formula, space group, method, result
Fe2Rh5Ir, I4/mmm, r²SCAN, largest magnetic moment from the spin density integrated over an atomic sphere 3.33 μB; ΔE (lowest non-altermagnetic order minus lowest altermagnetic order) -252 meV per magnetic atom
LiRh3Cd4, I4/mmm, r²SCAN, volume 16 Å3/atom
Cs2CaCdP2, P-4m2, r²SCAN+rVV10, bulk modulus 28 GPa
BaPt3In2, P6/mmm, r²SCAN, width of the photon-energy range with hyperbolic dispersion 0.00 eV; mean imaginary dielectric constant ε₂ due to interband transitions at wavelengths of 800 to 2500 nm 34